Calculated properties

HSE06 predicts that the (102) surface of MnGa2S4 (I-4) (ending in MnGa2S4 over MnGa2S4, from the bulk band edges) has a CBM depth below vacuum of 3.63 eV.
HSE06 gives the ordered AgIn<sub>0.5</sub>Ga<sub>0.5</sub>TeSe (110) surface (C2, no. 5) (top layer Se, then In, from the bulk band edges) a CBM depth below vacuum of 4.65 eV.